Calculated properties

According to HISS, a V_O defect in the vicinity of the interface between Al₂O₃ and the In-terminated (001) surface of InP (0.1 Å into the amorphous Al2O3 from interface 1, the upper cation-terminated (001) face of InP against Al2O3) (remark: one site in one model; shallow levels aren't counted; includes a wider rearrangement of the stack; a lower structure may be missing) has a thermodynamically stable charge state for E_F at the InP valence band maximum of 2 e and a favored charge state under n-type-limit conditions, E_F = E_C of InP of 0.00 e.